| Formula | Symmetry | System | Functional | Remark | Result |
|---|---|---|---|---|---|
| 4H-SiC | P63mc | F on C's site next to a vacancy of Si, 4H polytype, charge +2, spin 3/2, on the hexagonal site of Si and the quasi-cubic site of C, about Cs symmetry, nucleus: Si with 4 C at 1.85 to 1.90 Å, 1.85 Å from the atom with the most spin, mean of 2 alike, the higher in isotropic coupling's size of 2 such | DFT-HSE06 | a state with opposed spins is lower; not HSE06's ground state | N↑ − N↓ in the atom's Voronoi cell 0.011 electrons; s-orbital spin population in the atom's PAW sphere -0.004 electrons; p-projected spin magnetization within the atom's PAW sphere -0.009 electrons; Nd↑ − Nd↓ in the atom's PAW sphere 0.011 electrons |
| β-Si3N4 | P63/m | Al on Si's site next to C on N's site, charge +1, spin 1/2, on the N site with 3 Si at a mean 1.73 Å, about C1 symmetry, nucleus: Si with 3 N at 1.71 to 1.73 Å and 1 C at 1.93 Å, 1.93 Å from the atom with the most spin, the higher in isotropic coupling's size of 2 such | PBEsol on HSE06 geometries | - | N↑ − N↓ in the atom's Voronoi cell 0.004 electrons |
| m-hafnium dioxide | - | Ni_Hf center, charge 0, spin 1, about C1 symmetry, nucleus: Hf with 7 O at 2.03 to 2.21 Å, 4.11 Å from the atom with the most spin | DD-PBE0 on HSE06 geometries | the ground state is unsure | N↑ − N↓ in the atom's Voronoi cell -0.009 electrons |
| diamond cubic silicon | - | Pt_Si center, charge +1, spin 1/2, about C3v symmetry, nucleus: Si with 4 Si at 2.36 Å, 9.81 Å from the atom with the most spin, mean of 3 alike | r²SCAN on HSE06 geometries | - | N↑ − N↓ in the atom's Voronoi cell 0.009 electrons |
| zinc-blende indium(III) phosphide | No. 216 | V_In center, charge -1, spin 1, about C2v symmetry, nucleus: P with 3 In at 2.56 Å, with the most spin, mean of 2 alike | PBEsol on HSE06 geometries | a lower, rearranged state exists; the ground state is unsure | N↑ − N↓ in the atom's Voronoi cell 0.561 electrons |
| quartz (silicon dioxide) | No. 154 | nearest-neighbor Hf_Si–V_O pair, charge +1, spin 1/2, about C1 symmetry, nucleus: Si with 3 O at 1.58 to 1.59 Å, with the most spin | PBEsol on HSE06 geometries | this charge is never the stable one | N↑ − N↓ in the atom's Voronoi cell 0.409 electrons |
| cubic yttrium(III) oxide | No. 206 | nearest-neighbor V_O–V_O pair, charge +1, spin 1/2, about C2 symmetry, nucleus: Y with 5 O at 2.18 to 2.30 Å, 3.62 Å from the atom with the most spin, mean of 2 alike | PBEsol on HSE06 geometries | - | N↑ − N↓ in the atom's Voronoi cell 0.118 electrons |
| zinc-blende GaP | F-43m | interstitial Ga, charge +2, spin 1/2, about Td symmetry, nucleus: Ga with 4 P at 2.41 Å and 6 Ga at 2.87 Å, part of the defect and with the most spin | DFT-HSE06 | - | N↑ − N↓ in the atom's Voronoi cell 0.228 electrons; s-orbital spin population in the atom's PAW sphere 0.269 electrons; p-projected spin magnetization within the atom's PAW sphere 0.006 electrons; Nd↑ − Nd↓ in the atom's PAW sphere -0.002 electrons |
| zinc-blende Si₀.₅Ge₀.₅ | No. 216 | V_Si center, an ordered alloy, charge +1, spin 1/2, about C3v symmetry, nucleus: Si with 4 Ge at 2.40 to 2.41 Å, 2.41 Å from the atom with the most spin, mean of 3 alike | DFT-HSE06 | sensitive to the k-mesh | N↑ − N↓ in the atom's Voronoi cell 0.043 electrons; s-orbital spin population in the atom's PAW sphere 0.001 electrons; p-projected spin magnetization within the atom's PAW sphere 0.010 electrons; Nd↑ − Nd↓ in the atom's PAW sphere 0.003 electrons |
| hafnon (hafnium orthosilicate) | - | V_Si center, charge -1, spin 1/2, about C1 symmetry, nucleus: Hf with 8 O at 2.08 to 2.26 Å, 3.08 Å from the atom with the most spin | r²SCAN on HSE06 geometries | - | N↑ − N↓ in the atom's Voronoi cell 0.004 electrons |
| cassiterite (stannic oxide) | - | nearest-neighbor V_O–V_Sn pair, charge -1, spin 1/2, about C1 symmetry, nucleus: Sn with 6 O at 1.97 to 2.10 Å, 3.82 Å from the atom with the most spin | DD-PBE0 on HSE06 geometries | - | N↑ − N↓ in the atom's Voronoi cell 0.000 electrons |
| zinc-blende GaAs | F-43m | vacancy of Ga, charge -2, spin 1/2, about C3v symmetry, nucleus: As with 3 Ga at 2.45 to 2.46 Å, with the most spin | r²SCAN on HSE06 geometries | sensitive to the k-mesh | N↑ − N↓ in the atom's Voronoi cell 0.459 electrons |